Simulation summary

CuScGe (space group P-62m)
functional: r2SCAN
density: 6.23 g/cm³
energy above competing phases: -62 meV/atom
cohesive energy: 4.64 eV/atom
states at Fermi level: 0.15 per eV per atom

WDyB4 (space group Pbam)
functional: r2SCAN+rVV10
density: 10.27 g/cm³
energy above competing phases: -48 meV/atom

zinc cyanamide (space group I-42d)
functional: r2SCAN
density: 3.35 g/cm³
energy above competing phases: -131 meV/atom
cohesive energy: 4.81 eV/atom

La6Zn2O12 (space group Cm)
functional: r2SCAN
density: 5.91 g/cm³
energy above competing phases: 55 meV/atom
cohesive energy: 6.09 eV/atom

CsCdNO3Br2 (space group P6_3/mmc)
functional: r2SCAN+rVV10
density: 3.76 g/cm³
energy above competing phases: 46 meV/atom
cohesive energy: 3.36 eV/atom

LiNbO3-type zinc metagermanate (space group R3c)
functional: r2SCAN+rVV10
density: 6.57 g/cm³
energy above competing phases: 72 meV/atom
cohesive energy: 4.62 eV/atom

NbTi3C (space group C2/m)
functional: r2SCAN
density: 5.53 g/cm³
energy above competing phases: 98 meV/atom
cohesive energy: 5.97 eV/atom
states at Fermi level: 0.82 per eV per atom

CdAsP (space group Pna2_1)
functional: r2SCAN
density: 4.73 g/cm³
energy above competing phases: 27 meV/atom
cohesive energy: 2.59 eV/atom

Ti3VO (space group Pm-3m)
functional: r2SCAN
density: 5.09 g/cm³
energy above competing phases: 92 meV/atom
cohesive energy: 5.45 eV/atom
states at Fermi level: 0.51 per eV per atom

2H-silver
functional: r2SCAN
density: 10.33 g/cm³
energy above competing phases: 6 meV/atom
cohesive energy: 2.86 eV/atom
states at Fermi level: 0.27 per eV per atom
measured: Ag (Fm-3m): density = 10.52 g/cm³ (approximate), cohesive energy = 2.97 eV per atom (sublimation energy)

Zn16Hf7TiO32 (space group C2/m)
functional: r2SCANh
density: 6.77 g/cm³
energy above competing phases: 70 meV/atom

PdYSb (space group P4/nmm)
functional: r2SCAN
density: 7.72 g/cm³
cohesive energy: 4.72 eV/atom
states at Fermi level: 0.165 per eV per atom

RbZnAs (space group P-6m2)
functional: r2SCAN+rVV10
density: 4.50 g/cm³
energy above competing phases: -81 meV/atom
cohesive energy: 2.42 eV/atom

Ga2Fe3Mn3 (space group P-4m2)
functional: r2SCAN
density: 7.50 g/cm³
energy above competing phases: 47 meV/atom
cohesive energy: 3.77 eV/atom
states at Fermi level: 0.48 per eV per atom

NaGe2N3 (space group Cmc21)
functional: r2SCAN+rVV10
density: 4.81 g/cm³
energy above competing phases: -126 meV/atom
cohesive energy: 4.34 eV/atom

Pt2Fe3 (space group I4/mmm)
functional: r2SCAN
density: 13.58 g/cm³
energy above competing phases: 26 meV/atom
cohesive energy: 5.33 eV/atom
states at Fermi level: 0.55 per eV per atom

IrRb2F6 (space group P-3m1)
functional: r2SCAN
density: 5.42 g/cm³
energy above competing phases: -96 meV/atom
cohesive energy: 3.98 eV/atom

Heusler Pd2LiGe (space group Fm-3m)
functional: r2SCAN
density: 8.88 g/cm³
energy above competing phases: -23 meV/atom
cohesive energy: 4.00 eV/atom
states at Fermi level: 0.41 per eV per atom

Al2CuMn (space group P4/mmm)
functional: r2SCAN
density: 5.39 g/cm³
energy above competing phases: -2 meV/atom
cohesive energy: 3.86 eV/atom
states at Fermi level: 0.30 per eV per atom

LaScNiP2 (space group P63mc)
functional: r2SCAN
density: 5.31 g/cm³
energy above competing phases: 7 meV/atom
cohesive energy: 5.37 eV/atom
states at Fermi level: 0.03 per eV per atom

Bi4TeS2 (space group R-3m)
functional: rev-vdW-DF2
density: 8.01 g/cm³
energy above competing phases: 53 meV/atom
states at Fermi level: 0.09 per eV per atom
measured: density = 8.1 g/cm³ (joseite)

Nb3Te2 (space group I4/mmm)
functional: r2SCAN+D3
density: 7.96 g/cm³
energy above competing phases: 7 meV/atom
states at Fermi level: 0.51 per eV per atom

IrMoTi2 (space group Fm-3m)
functional: r2SCAN
density: 10.59 g/cm³
energy above competing phases: -30 meV/atom
cohesive energy: 6.21 eV/atom
states at Fermi level: 0.94 per eV per atom

Y3WP4O16 (space group P1)
functional: r2SCAN
density: 5.04 g/cm³
energy above competing phases: 152 meV/atom
cohesive energy: 6.16 eV/atom

Fe4LuB (space group P6/mmm)
functional: r2SCAN
density: 8.89 g/cm³
energy above competing phases: 34 meV/atom
cohesive energy: 5.05 eV/atom
states at Fermi level: 0.36 per eV per atom

Bi3Sc4Se (space group Cmmm)
functional: r2SCAN
density: 7.22 g/cm³
energy above competing phases: 46 meV/atom
cohesive energy: 4.24 eV/atom
states at Fermi level: 0.34 per eV per atom

Pt3Fe3V2 (space group P4/mmm)
functional: r2SCAN
density: 13.17 g/cm³
energy above competing phases: 71 meV/atom
cohesive energy: 5.43 eV/atom
states at Fermi level: 0.75 per eV per atom

h-yttrium manganite (space group P6_3cm)
functional: r2SCAN
density: 5.16 g/cm³
energy above competing phases: -28 meV/atom
cohesive energy: 6.21 eV/atom
measured: density = 5.14 g/cm³ (hexagonal, single crystal)

V4Bi6CaO20 (space group P-1)
functional: r2SCAN+U
density: 6.64 g/cm³
energy above competing phases: -9 meV/atom

fcc iridium (space group Fm-3m)
functional: r2SCAN
density: 22.48 g/cm³
energy above competing phases: -2 meV/atom
cohesive energy: 7.10 eV/atom
states at Fermi level: 0.87 per eV per atom
measured: density = 22.42 g/cm³ (at STP), cohesive energy = 6.94 eV per atom (fcc)

La3Mg3Ni2 (space group C2/m)
functional: r2SCAN
density: 4.99 g/cm³
energy above competing phases: 22 meV/atom
cohesive energy: 3.47 eV/atom
states at Fermi level: 0.72 per eV per atom

neodymium tantalate (space group C2/c)
functional: r2SCAN
density: 8.11 g/cm³
energy above competing phases: -61 meV/atom